DFT results

Within r²SCAN+rVV10, the P21/c monoclinic phase of Hf₀.₅Zr₀.₅O₂ with Mg dopants at 6.25% of cation sites and charge-neutralizing O vacancies at 3.12% of sites (stress-free, Hf₁₅Zr₁₅Mg₂O₆₂ SQS supercell, one configuration) (remark: not checked against measurements) is found to have a ΔE vs. Pca2_1 of -39.7 meV per formula unit.

Within r²SCAN+rVV10, tetragonal (P42/nmc) ZrO₂ co-doped with Al on 12.5% and Ti on 6.25% of the cation sites, with compensating vacancies on 3.12% of the O sites (stress-free, Zr₂₆Al₄Ti₂O₆₂ SQS supercell, one configuration) (remark: this method missed its lab check) is found to have a ΔE vs. Pca2_1 of -49.8 meV per formula unit.

Within GGA-PBEsol, tetragonal (P42/nmc) Hf0.5Zr0.5O2 with Gd on 12.5% of the cation sites, Ge on 6.25% of the cation sites and compensating vacancies on 3.12% of the O sites (stress-free, one quasi-random Hf13Zr13Gd4Ge2O62 cell) (remark: the same calculation in r2SCAN+rVV10 missed its lab check) is found to have a ΔE vs. Pca2_1 of -38.3 meV per formula unit.

tetragonal HfO₂:Sc,Nb (P42/nmc, 6.25% Sc and 6.25% Nb relative to all cations) (stress-free, Hf₂₈Sc₂Nb₂O₆₄ SQS supercell, one configuration) was studied in LDA (remark: the same calculation in r2SCAN+rVV10 missed its lab check), where its ΔE vs. Pca2_1 equals 64.7 meV per formula unit.

Pbca-phase HfO₂:V (V on 12.5% of cation sites) with compensating cation vacancies on 3.12% of cation sites (stress-free, Hf₂₇V₄O₆₄ SQS supercell, one configuration) was studied in LDA (remark: not checked against measurements), where its ΔE vs. Pca2_1 equals 18.5 meV per formula unit.

Within GGA-PBEsol, tetragonal (P42/nmc) Hf₀.₅Zr₀.₅O₂:Mn with Mn at a cation-site fraction of 6.25% and compensating V_O at an O-site fraction of 3.12% (stress-free, Hf₁₅Zr₁₅Mn₂O₆₂ SQS supercell, one configuration) (remark: the same calculation in r2SCAN+rVV10 missed its lab check) is found to have a ΔE vs. Pca2_1 of 10.7 meV per formula unit.

Within HSE06 on r²SCAN+rVV10 geometries, monoclinic (P21/c) ZrO2 with In on 3.12% of the cation sites and Nb on 3.12% of the cation sites (stress-free, one quasi-random Zr30InNbO64 cell) (remark: not checked against measurements) is found to have a ΔE vs. Pca2_1 of -58.8 meV per formula unit.

t-phase ZrO₂ (P42/nmc) doped with 12.5% Nb (cation-site basis) and 6.25% N (anion-site basis) (stress-free, Zr₂₈Nb₄O₆₀N₄ SQS supercell, one configuration) was studied in HSE06 on r²SCAN+rVV10 geometries (remark: the same calculation in r2SCAN+rVV10 missed its lab check), where its ΔE vs. Pca2_1 equals 22.7 meV per formula unit.

P42/nmc-phase ZrO₂ with 6.25% Mo cation substitution compensated by vacancies on 3.12% of the cation sites (stress-free, Zr₂₉Mo₂O₆₄ SQS supercell, one configuration) was studied in r²SCAN+rVV10 (remark: this method missed its lab check), where its ΔE vs. Pca2_1 equals -2.0 meV per formula unit.

Within r²SCAN, tetragonal (P42/nmc) Hf0.5Zr0.5O2 with Gd on 6.25% of the cation sites and compensating vacancies on 1.56% of the O sites (stress-free, one quasi-random Hf15Zr15Gd2O63 cell) (remark: the same calculation in r2SCAN+rVV10 missed its lab check; the tetragonal cell has distorted in this method) is found to have a ΔE vs. Pca2_1 of 18.5 meV per formula unit.

antipolar o-ZrO₂ (Pbca) with 18.8% Er cation substitution compensated by 4.69% vacancies on the O sublattice (stress-free, Zr₂₆Er₆O₆₁ SQS supercell, one configuration) was studied in HSE06 on r²SCAN+rVV10 geometries (remark: not checked against measurements; the polar phase is strongly distorted; a more distorted form of the stress-free polar phase is lower; the antipolar phase is strongly distorted; a more distorted form of the stress-free antipolar phase is lower), where its ΔE vs. Pca2_1 equals -7.0 meV per formula unit.

Within LDA, antipolar o-HfO₂ (Pbca) with 9.38% Pb cation substitution compensated by 4.69% vacancies on the O sublattice (stress-free, Hf₂₉Pb₃O₆₁ SQS supercell, one configuration) (remark: not checked against measurements) is found to have a ΔE vs. Pca2_1 of -3.9 meV per formula unit.

monoclinic (P21/c) HfO2 with Zr on 25% of the cation sites, with the dopants filling adjacent cation planes in turn, normal to the polar phase's c axis (stress-free, Hf24Zr8O64 cell) was studied in LDA (remark: not checked against measurements), where its ΔE vs. Pca2_1 equals -46.7 meV per formula unit.

Hf₀.₅Zr₀.₅O₂ with the monoclinic P21/c structure and 6.25% cationic substitution by Ce (stress-free, Hf₁₅Zr₁₅Ce₂O₆₄ SQS supercell, one configuration) was studied in LDA (remark: not checked against measurements), where its ΔE vs. Pca2_1 equals -28.8 meV per formula unit.

Within r²SCAN, Sn-substituted Pbca ZrO₂ (antipolar orthorhombic), Sn/(all cations) = 25% (stress-free, Zr₂₄Sn₈O₆₄ SQS supercell, one configuration) (remark: not checked against measurements) is found to have a ΔE vs. Pca2_1 of 10.6 meV per formula unit.

Within GGA-PBEsol, Hf₀.₅Zr₀.₅O₂ with the monoclinic P21/c structure and 3.12% cationic substitution by Te (stress-free, Zr₁₆Hf₁₅TeO₆₄ SQS supercell, one configuration) (remark: not checked against measurements) is found to have a ΔE vs. Pca2_1 of -57.1 meV per formula unit.